transition-state theory on HSE06-D3(BJ)//r2SCAN+rVV10 gives MoO2Cl2 adsorbed on a full inhibitor layer of butyltrihydroxysilane (bound by Si(nBu)(OH)3 + H* → SiC4H11O2* + H2O; 2.8 per nm²), less one molecule per cell, on non-crystalline SiO₂ with 4.1 surface OH groups per square nanometer (cell footprint 1.45 nm²) (remark: not checked against measurements; one patch of a glass that a learned potential made; the slab has a lower form; with estimated vibrations) a kB T² d ln k_des/dT for molecular desorption at 400 °C of 1.05 eV, a log10 k_des (k_des in s⁻¹) for desorption of the intact molecule at 250 °C of 8.3, a log10 k_des (k_des in s⁻¹) for desorption of the intact molecule at 400 °C of 10.6 and a log10 k_des (k_des in s⁻¹) for desorption of the intact molecule at 550 °C of 12.0.